At the r2SCAN+rVV10 level, an α-In2Se3-type monolayer of AlGaTe3 (Te-Al-Te-Ga-Te from the bottom) (the polar form is the one with its fourfold metal below, lowest form kept from a search in a 2×2 cell, on the polar form's lattice, space group P3m1) (remark: not checked against measurements; the gap closes away from the polar form, so it's sensitive to the k-mesh; the polar form is unstable; only roughly relaxed, and may have returned to the polar or another known form) shows an energy relative to the polar phase of -346.00 meV per 5-atom cell.
At the harmonic transition-state theory on optB88-vdW//rev-vdW-DF2 level, the reaction Ru(cyclo[C(CH2CH2)CHCHCHCH])(EtCp)* → Ru(EtCp)* + cyclo[C(CH2CH2)CHCHCHCH]* on Al/Ru-terminated RuAl(110) (remark: the same calculation in rev-vdW-DF2 missed its lab check on barriers; an adsorbate's ring lies on the surface, and has nearly left its metal) shows a decadic logarithm of the forward rate coefficient in s⁻¹ at 200 °C of 7.2, a decadic logarithm of the forward rate coefficient in s⁻¹ at 300 °C of 8.3 and a decadic logarithm of the forward rate coefficient in s⁻¹ at 400 °C of 9.1.
According to r2SCAN+rVV10, the band of the symmetric C-H stretch of CH3 bonded to Ga (2 modes per cell) at the reacting site before the step O-GaMe2* + H2O → O-GaMe(OH)* + CH4 (earlier: GaMe3 binds at O-H and loses Me as CH4) on amorphous InGaZnO4 surface with 6.9 OH groups per nm² (1.2 nm² cell) (remark: such values missed their lab check in r2SCAN+rVV10; one small patch, and a learned potential made the glass) has a harmonic freq. (intensity-weighted avg.) of 3009 cm⁻¹, a Morse estimate of the anharmonic vibrational wave number of 2881 cm⁻¹ and a harmonic band position after H → D exchange of 2159 cm⁻¹.
At the HSE06 level, substitutional Fe on the Al site (Fe_Al) in rhombohedral perovskite lanthanum aluminate (in its lowest form at each charge) (remark: rough, as the host's stress is far from linear; the spin is unsure; the supercell may bias an open shell's anisotropy; a doubtful electronic state; not checked against measurements) shows a formation energy change ΔE_form at the VBM for defect charge +1 and a -1.5% hydrostatic change in cell volume of -1 meV, a formation energy change ΔE_form at the VBM for defect charge +1 and a +1.5% hydrostatic change in cell volume of 0 meV, a change in defect formation energy at +2% biaxial strain in the (001) plane for charge state +1, with the Fermi level at the VBM of 62 meV, a formation energy at -1% strain under [100] uniaxial stress relative to the unstrained crystal, charge state +1, energetically most favourable orientation, Fermi level at the valence band maximum of 68 meV and a formation energy at +1% strain under [100] uniaxial stress relative to the unstrained crystal, charge state +1, energetically most favourable orientation, Fermi level at the valence band maximum of 33 meV.
According to PBEsol (partly with r2SCAN force constants) + T-matrix and Boltzmann transport, substitutional As on the O site (As_O) in sapphire (alumina) (neutral, 1 unpaired electron, 1e20 defects/cm³) (remark: the same calculation in r2SCAN missed its lab check; leaves out scattering by the defect's spin or reorientation) has an average phonon-defect scattering rate at 2 THz due to force-constant changes only of 2.5 ns⁻¹, an average phonon-defect scattering rate at 3 THz due to force-constant changes only of 18 ns⁻¹, an average phonon-defect scattering rate at 4 THz due to force-constant changes only of 150 ns⁻¹, an average phonon-defect scattering rate at 6 THz due to force-constant changes only of 220 ns⁻¹, an average phonon-defect scattering rate at 8 THz due to force-constant changes only of 190 ns⁻¹ and an average phonon-defect scattering rate at 12 THz due to force-constant changes only of 210 ns⁻¹.
At the rev-vdW-DF2 level, Ru_Nb in NbSi2(10-12) (Si-terminated, site depth 0.7 Å) shows a closest ruthenium–niobium contact distance of 3.02 angstrom.
At the r²SCAN level, a Ga atom (neighbours O at 1.82, 1.87, 1.99, 2.01 and 2.03 Å; nearest metal In at 3.12 Å; 2.8 Å from the defect) at interstitial H (charge +1; as a hydroxyl; nearest metals Zn at 2.3 Å, In at 2.4 Å, Ga at 2.6 Å, In at 2.6 Å and Ga at 2.8 Å) in amorphous In-Ga-Zn oxide (In:Ga:Zn = 1:2:1) (remark: such values missed their lab check; a learned potential made the glass) shows a nuclear quadrupole coupling constant C_Q of ⁷¹Ga of -20.5 MHz and an EFG tensor asymmetry of 0.57.
According to r2SCAN+rVV10, interstitial Cu (Cu_i) in hexagonal boron nitride has a copper Bader net charge at a total defect charge of +1 of 0.65 e, a copper Bader net charge at a total defect charge of 0 of 0.25 e and a copper Bader net charge at a total defect charge of -1 of -0.01 e.
According to RPBE//rev-vdW-DF2, the reaction 5 Mo((CH3)3CN)2(N(CH3)2)2(g) + 3/2 Si2H6(g) → Mo5Si3(s) + 10 CH3C(CH2)CH3(g) + 20 HCN(g) + 59/2 H2(g) (remark: this method missed its lab check, putting depositions too far uphill) has a reaction energy without zero-point or thermal corrections of 32.58 eV, a reaction Gibbs energy at 200 °C with all gaseous species at partial pressures of 1 bar of -10.50 eV, a reaction Gibbs energy at 300 °C with all gaseous species at partial pressures of 1 bar of -17.91 eV and a reaction Gibbs energy at 400 °C with all gaseous species at partial pressures of 1 bar of -25.38 eV.
According to DD-PBE0 on HSE06 geometries, substitutional Ni on the Zr site (Ni_Zr) in baddeleyite (zirconia) (charge 0, spin 1, about C1 symmetry, nucleus: Zr with 7 O at 2.05 to 2.28 Å, 3.87 Å from the atom with the most spin) (remark: hardly checked against measurements for such a metal; a lower, rearranged state exists; the isotropic part lacks core polarization) has an axial hyperfine parameter b of ⁹¹Zr (defined by A∥ = a + 2b) of 0.18 MHz.
At the HSE06 level, substitutional Sb on the Al site (Sb_Al) in luzonite Ga0.75Al0.25As (an ordered alloy) shows a free-to-bound emission linewidth at 300 K (hole capture in charge state +1) of 0.25 eV.
According to ωB97M-V/SMD//B3LYP-D4, Si-O scission of Si(C(CH3)3)(OH)2-OSiH3 by H3PO4, aqueous phase, low-k or silane-monolayer cluster model (3 further explicit waters, etchant at 1 mol/L, an alternative to the lowest path found, associative path) (remark: this method missed its lab check) has a Gibbs free energy of activation ΔG‡ at 25 °C for the greatest climb from the reactants or any previously reached minimum of 100.6 kJ mol⁻¹.
At the LAK on r2SCAN geometries level, an O atom (bonded to 1 Ga and 2 Zn; 2.67 Å from the defect) at an O vacancy holding one H (charge -1; as H on metal; the missing O was bonded to 1 Ga and 2 Zn; nearest metals Zn at 1.4 Å, Ga at 1.6 Å, Zn at 2.3 Å, Zn at 3.2 Å and Zn at 3.3 Å) in amorphous GaZnO_x (Ga/Zn = 1/2) (remark: such values missed their lab check; a learned potential made the glass; metals trap two of the electrons, and in HSE06 such forms are almost never as stable as charge +1) shows a ¹⁷O NMR quadrupolar coupling parameter C_Q of 4.39 MHz.
According to r²SCAN, an In atom (bonded to 5 O and 1 H; to 6 O without the defect; 1.87 Å from the defect) at an O vacancy with one H 4.0 Å away (charge -1; as H on metal; the missing O was bonded to 2 In and 2 Zn; the metals nearest to the vacant site are In at 1.3 Å, In at 1.7 Å, In at 2.8 Å, Zn at 3.8 Å and Ga at 3.8 Å) in amorphous multicomponent oxide with In, Ga and Zn cations in a mole ratio of 3:1:2 (remark: such values missed their lab check, which had only other elements; a learned potential made the glass; metals trap two of the electrons, and in HSE06 such forms are almost never as stable as charge +1) has a ¹¹⁵In quadrupolar coupling constant C_Q of 114 MHz and an EFG tensor asymmetry of 0.35.
At the r2SCAN with semicore states level, a Ga atom (bonded to 4 O at 1.82 to 1.86 Å) (the lower in coupling of 2 such) in amorphous Ga2O3 (defect-free, quenched sample 8) (remark: such values missed their lab check; a learned potential made the glass) shows a nuclear quadrupole coupling constant C_Q of ⁷¹Ga of -14.8 MHz.
At the r2SCAN on r2SCAN+rVV10 geometries level, the reaction La-O + NH3 → La-NH2 + H-O of one molecule with one La-O bond in amorphous La2Si2O7 (at one 2.43 Å bond picked as typical, with the attacked La bonded to 8 O, and the leaving O to 1 Si and 2 La at angles of 108° and 157° to the bond) (remark: not checked against measurements; a learned potential made the glass; other bonds change too; the search is unsure in glasses with a metal; includes a lasting rearrangement of the glass) shows a ΔE(free molecule + empty glass → pre-reaction complex) of 1.17 eV.